Relaxed structures from a DFT study of interstitial P in MgZnSe2 (P-4m2)

They can include metastable forms and reference structures, such as a clean host or a free molecule. Learned potentials proposed many of the starting structures, and made any amorphous part.

A periodic cell (Mg12PSe24Zn12, charge +2, atomic moments summing to 0.5 μB), relaxed in r2SCAN+rVV10:
49
Lattice="-4.0806 -8.1612 -5.8158 4.0806 -8.1612 5.8158 -8.1612 4.0806 5.8158" pbc="T T T"
Zn -6.105 -6.031 -3.085
Se -5.986 -8.182 -1.759
Se -2.178 -8.195 -1.76
Se -2.006 -12.278 -1.604
Se -2 -4.099 -1.602
Se -6.082 -4.212 -1.478
P -4.083 -7.828 -0.55
Mg -3.992 -12.278 -0.06
Mg -4.004 -4.071 -0.059
Mg -8.01 -8.173 -0.008
Mg -8.162 -4.101 -0.017
Mg -0.226 -8.143 0.066
Se 0.004 -14.263 1.392
Se -0.018 -2.107 1.4
Se -0.007 -10.241 1.468
Se -8.132 -6.133 1.518
Se -0.059 -6.08 1.517
Se -8.12 -2.071 1.501
Se -4.091 -2.026 1.479
Se -4.058 -10.451 1.671
Se -4.106 -5.69 1.891
Mg -4.075 -8.102 2.379
Zn -10.244 -6.293 2.73
Zn -10.214 -1.942 2.738
Zn -2.018 -2.192 2.751
Zn -6.199 -10.42 2.919
Zn -1.939 -10.418 2.931
Zn -6.096 -2.032 2.913
Zn -6.268 -5.907 3.046
Zn -1.924 -5.901 3.039
Se -6.036 -8.181 4.189
Se -2.081 -8.187 4.18
Se 1.99 -8.176 4.213
Se -6.152 -12.34 4.347
Se -5.969 0 4.271
Se -6.306 -3.954 4.438
Se -2.024 -3.942 4.425
Mg -8.129 -8.149 5.705
Mg -8.085 -0.05 5.687
Mg -0.009 -8.165 5.766
Mg 3.999 -8.19 5.761
Mg -4.157 -4.092 5.815
Mg -4.056 -8.178 5.86
Se -4.066 -6.128 7.32
Se -0.013 -6.135 7.277
Se -4.068 -2.045 7.319
Zn -6.115 -6.124 8.666
Zn -2.024 -6.139 8.699
Zn -6.133 -2.076 8.651

A periodic cell (Mg12PSe24Zn12, atomic moments summing to 0.5 μB), relaxed in r2SCAN+rVV10:
49
Lattice="-4.0806 -8.1612 -5.8158 4.0806 -8.1612 5.8158 -8.1612 4.0806 5.8158" pbc="T T T"
Zn -6.116 -6.395 -3.202
Se -2.004 -12.308 -1.577
Se -6.111 -8.368 -1.627
Se -2.03 -8.195 -1.588
Se -2.098 -4.105 -1.556
P -6.088 -5.274 -1.23
Mg -4.097 -8.127 -0.12
Mg -4.074 -4.15 0.064
Mg -8.131 -4.133 0.083
Se 0.063 -14.371 1.382
Se -4.099 -10.192 1.379
Se 0.076 -10.207 1.383
Se 0.068 -6.129 1.434
Se 0.05 -2.095 1.431
Se -3.993 -6.196 1.548
Se -4.007 -2.082 1.521
Se -8.147 -6.21 1.555
Se -8.164 -2.047 1.557
Zn -2.025 -9.847 2.534
Zn -1.939 -6.037 2.841
Zn -1.96 -2.183 2.831
Zn -6.066 -10.24 2.871
Zn -10.198 -6.18 2.873
Zn -6.063 -6.173 2.88
Zn -10.217 -2.063 2.877
Zn -6.065 -2.065 2.865
Se -5.987 -12.302 4.222
Se 2.093 -8.213 4.215
Se -1.989 -8.017 4.206
Se -6.054 -4.111 4.224
Se -6.074 -0.034 4.248
Se -6.056 -8.216 4.262
Se -1.993 -4.112 4.284
Se -2.025 -11.2 4.519
Mg 0.038 -8.285 5.711
Mg -8.124 -8.214 5.736
Mg -8.112 -4.071 5.694
Mg -8.151 -0.031 5.707
Mg -4.006 -8.213 5.77
Mg -4.045 -4.132 5.79
Mg 0.062 -4.13 5.763
Mg -4.023 -0.05 5.769
Se -0.019 -6.223 7.188
Se -4.05 -6.177 7.307
Se -4.026 -2.091 7.308
Zn -6.096 -6.17 8.675
Zn -1.992 -6.18 8.663
Zn -6.071 -2.084 8.66
Mg -3.992 -4.164 11.503
